First-principles data

1. Si(100)-(2×1), with one Cl on each dimer atom, surface Si atom (bonded to 3 Si, and to O of the adsorbate; 1.9 Å below the adsorbate-free surface's top heavy atom; one of 2 alike) beside reacted Hf(OMe)4 (turned into C4H12Cl2HfO4 (with Cl2 from the slab, on Si)), coverage 0.85 per nm²: r2SCAN ΔSCF on r2SCAN+rVV10 geometries (remark: its lab check passed, but had no case like this; other products may be lower) Si 2p3/2 BE (vs. E_vac of the adsorbate-free surface, one-point calibration to experiment) 105.93 eV, Si 2p3/2 CLS relative to the substrate component 1.01 eV, initial-state contribution to the Si 2p3/2 core-level shift relative to the substrate peak 0.72 eV, Si 2p3/2 XPS shift due to final-state effects, measured from the substrate's own peak 0.29 eV
2. amorphous SiO2 with 4.1 OH per nm², surface Si atom (bonded to 3 O, and to S of the adsorbate; 1.3 Å below the adsorbate-free surface's top heavy atom) beside adsorbed atomic S, coverage 0.69 per nm²: PBEsol ΔSCF on r2SCAN+rVV10 geometries (remark: its lab check passed, but had no case like this; one small patch, and a learned potential made the glass; the surface is metastable, as it has a lower form; a bond of the surface opens) Si 2p3/2 BE (vs. E_vac of the adsorbate-free surface, one-point calibration to experiment) 108.37 eV, Si 2p3/2 CLS relative to the substrate component -0.22 eV
3. amorphous Si3N4 with 4.3 NH2 and 4.3 NH per nm², surface Si atom (bonded to 3 N, and to N of the adsorbate; 1.3 Å below the adsorbate-free surface's top heavy atom) beside intact adsorbed Zr(NMe2)4, coverage 0.86 per nm²: r2SCAN ΔSCF on r2SCAN+rVV10 geometries (remark: its lab check passed, but had no case like this; one small patch, and a learned potential made the glass; the surface is metastable, as it has a lower form; partly dissociated, with a bond stretched by over 18%; a bond of the surface opens) Si 2p3/2 BE (vs. E_vac of the adsorbate-free surface, one-point calibration to experiment) 105.93 eV, Si 2p3/2 CLS relative to the substrate component 0.70 eV, initial-state contribution to the Si 2p3/2 core-level shift relative to the substrate peak 0.63 eV, Si 2p3/2 XPS shift due to final-state effects, measured from the substrate's own peak 0.07 eV
4. bare NiSi(010), in the setting Pnma, whose b is the shortest axis, surface Si atom (bonded to 4 Ni and Si, and to S of the adsorbate; level with the adsorbate-free surface's top heavy atom) beside reacted EtSH (split into C2H5S (on Si) and H (on Si)), coverage 0.89 per nm²: r2SCAN ΔSCF on r2SCAN+rVV10 geometries (remark: its lab check passed, but had no case like this; the thin slab distorts; the surface is metastable, as it has a lower form; other products may be lower) Si 2p3/2 binding energy (referenced to the Fermi level, calibrated to one measured line) 99.57 eV, Si 2p3/2 CLS relative to the substrate component 0.00 eV, initial-state contribution to the Si 2p3/2 core-level shift relative to the substrate peak -0.02 eV, Si 2p3/2 XPS shift due to final-state effects, measured from the substrate's own peak 0.02 eV